Calculated properties

GGA-PBEsol predicts that a thin (110)-oriented layer of Ni1 Pt1 (film thickness ~8 Å, {100}-oriented with respect to the parent cubic axes, Cu in place of the outermost Pt) has a net moment of 0.40 μB/atom.
GGA-PBEsol gives a (111)-oriented Gd1 Pd3 surface (Pm-3m, cubic) (7.1 Å thick film) a net moment of 1.76 μB/atom.
LDA gives VSeTe (P-3m1) a net moment of 0.20 μB/atom.
rev-vdW-DF2 predicts that a sheet of VCrCl6 (R3) (2 layers) has a net moment of 0.62 μB/atom.
GGA-PBEsol gives a (100)-oriented Co5 Ru1 surface (C2/m, monoclinic) (18.3 Å thick film) a net moment of 1.32 μB/atom.
r²SCAN gives Er1 Pt5 (Cmmm, orthorhombic) a net moment of 0.47 μB/atom.
GGA-PBEsol gives a thin (100)-oriented layer of Si1 Ti1 (approximately 13 Å thick, with Cu on the outermost Si sites) a net moment of 0.09 μB/atom.
GGA-PBE predicts that a (110)-oriented Co1 Fe1 Ni2 surface (Pmmm, orthorhombic) (4.0 Å thick film) has a net moment of 1.41 μB/atom.
LDA predicts that a (110) film of GaCo (about 12 Å thick, with Hf for the outermost Ga) has a net moment of 0.00 μB/atom.
GGA-PBE predicts that As1 Cd1 Co1 (P4/nmm, tetragonal) has a net moment of 0.25 μB/atom.
PW91 predicts that Al3 Co4 Fe1 (Im-3m, cubic) has a net moment of 0.63 μB/atom.
GGA-PBE predicts that a thin (110)-oriented layer of Fe1 V1 (approximately 10 Å thick, with Ti on the outermost V sites) (remark: doubtful) has a net moment of 0.09 μB/atom.
GGA-PBEsol predicts that the (110) surface of CrRu2Si (Fm-3m) (8.3 Å film) (remark: not the ground state) has a net moment of 0.47 μB/atom.
rev-vdW-DF2 predicts that a two-dimensional crystal of Cl6 Fe1 Ga1 (R3, rhombohedral) (2-layer slab) (remark: doubtful: the run may have ended in a false, metastable or unconverged electronic or spin state) has a net moment of 0.12 μB/atom.
r²SCAN predicts that Pd5Ni (P-3m1) has a net moment of 0.45 μB/atom.
r2SCAN+D3(BJ) predicts that a sheet of VSnS4 (C2/m) (1 layer) has a net moment of 0.17 μB/atom.
PBE+D3(BJ) predicts that a two-dimensional crystal of Ce1 Te3 (Cmcm, orthorhombic) (1 layer thick) has a net moment of 0.19 μB/atom.
GGA-PBEsol gives the (11-20) surface of CrNi3 (P-6m2) (7.4 Å film) (remark: doubtful) a net moment of 0.38 μB/atom.
RPBE predicts that TaFe (Pm-3m) has a net moment of 0.46 μB/atom.
rev-vdW-DF2 predicts that LiAgReI6 (R3) has a net moment of 0.33 μB/atom.
LDA (VWN) predicts that a (001)-oriented Mn1 S1 surface (Fm-3m, cubic) (14.9 Å thick film) (remark: not the ground state) has a net moment of 2.04 μB/atom.
GGA-PBE gives a (001)-oriented Fe1 Ni1 surface (Cccm, orthorhombic) (8.7 Å thick film) a net moment of 1.74 μB/atom.
LDA predicts that Se2 V1 (P-3m1, trigonal) has a net moment of 0.00 μB/atom.
GGA-PBEsol predicts that a (001)-oriented Cr1 N3 Ti2 surface (Immm, orthorhombic) (8.8 Å thick film) has a net moment of 0.34 μB/atom.